HSE06 hybrid DFT predicts that a Zn-on-La substitution (ZnLa) in hexagonal lanthana (charge +2, spin 3/2, about C3v symmetry, nucleus: La with 7 O at 2.30 to 2.70 Å, 2.7 Å from the atom with the most spin, mean of 3 alike) (remark: a lower, rearranged state exists; the ground state is unsure; the isotropic part lacks core polarization) has a ¹³⁹La Fermi contact hyperfine coupling of -3.34 MHz and an anisotropic ¹³⁹La hyperfine coupling constant b (A∥ = a + 2b) of 9.43 MHz.